Simulation summary

Al replacing Si at the interface between Si(001) and SiO2, dimer interface model, 1.69×10¹⁴ atoms/cm² | r2SCAN (remark: an idealized interface; this method failed its lab check) | E_seg (from bulk Si): -1.04 eV
B_Si at the WSi2(110)/Si(001) interface, 0.56×10¹⁴ atoms/cm² | r2SCAN (remark: the reference site may not be converged; an idealized interface; this method failed its lab check) | E_seg (from bulk Si): -1.12 eV | interface segregation energy with respect to a bulk-like site in WSi2: -1.74 eV
Te in place of Ge or Si at the interface of CoSi2(001) on Si0.5Ge0.5(001), 0.81×10¹⁴ per cm² | r2SCAN (remark: the contact is strongly strained; an idealized interface; this method failed its lab check) | interface segregation energy with respect to a bulk-like site in Si0.5Ge0.5: -1.31 eV | interface segregation energy with respect to a bulk-like site in CoSi2: -0.67 eV
Si substituting for Ga at the Al(001)/GaAs(001) interface, As-terminated, 1.56×10¹⁴ atoms/cm² | r2SCAN (remark: the reference site may not be converged; an idealized interface; this method failed its lab check on Si and Ge) | interface segregation energy with respect to a bulk-like site in GaAs: -0.74 eV
In substituting for Ga at the As-terminated ErAs(001)/GaAs(001) interface, 1.56×10¹⁴ atoms/cm² | HSE06 (remark: an idealized interface; the same calculation in r2SCAN failed its lab check on Si and Ge) | interface segregation energy with respect to a bulk-like site in GaAs: -0.20 eV
titanium substitution for nickel at the NiGe(101)/Ge(111) interface, 0.9×10¹⁴ atoms/cm² | r2SCAN (remark: an idealized interface; this method failed its lab check) | interface segregation energy with respect to a bulk-like site in NiGe: -0.83 eV
substitutional Se on the Si site at the C49-TiSi2(131)/Si(111) interface, 0.65×10¹⁴ atoms/cm² | r2SCAN (remark: a nearly equal site gives another shift; the reference site may not be converged; an idealized interface; this method failed its lab check) | E_seg (from bulk Si): -2.12 eV | dopant energy at the interface minus that in bulk C49-TiSi2: -1.82 eV
yttrium replacing titanium at the interface of C54 TiSi2(010) on Si(001), 1.35×10¹⁴ atoms/cm² | HSE06 (remark: the contact is strongly strained; an idealized interface; the same calculation in r2SCAN failed its lab check) | segregation energy from bulk C54-TiSi2: -1.96 eV
interstitial O at the C49-TiSi2(010)/Si0.5Ge0.5(001) interface, 1.62×10¹⁴ atoms/cm² | HSE06 (remark: another sort of site lies lower; an idealized interface; the same calculation in r2SCAN failed its lab check) | interface segregation energy with respect to a bulk-like site in Si0.5Ge0.5: -0.27 eV | dopant energy at the interface minus that in bulk C49-TiSi2: -2.64 eV | dopant partitioning energy, C49-TiSi2 relative to Si0.5Ge0.5: 2.36 eV | electron Schottky barrier height shift, doped minus undoped: 0.02 eV
P segregated at the SiO2/Si(001) interface on the Si site, graded interface model, 1.69×10¹⁴ atoms/cm² | HSE06 (remark: an idealized interface; this method failed its lab check) | E_seg (from bulk Si): -0.16 eV
Si0.75Ge0.25/Si(110) heterostructure with an interfacial Ge or Si atom replaced by Al, 1.19×10¹⁴ atoms/cm² | HSE06 (remark: the alloy is an ordered stand-in) | E_seg (from bulk Si): -0.16 eV | interface segregation energy with respect to a bulk-like site in Si0.75Ge0.25: 0.02 eV | transfer energy from bulk Si to bulk Si0.75Ge0.25: -0.18 eV
Sn_Si at the NiSi(100)/Si(111) interface, 1.3×10¹⁴ atoms/cm² | r2SCAN (remark: the contact is strongly strained; an idealized interface; this method failed its lab check) | E_seg (from bulk Si): -0.17 eV | interface segregation energy with respect to a bulk-like site in NiSi: -0.70 eV | transfer energy from bulk Si to bulk NiSi: 0.53 eV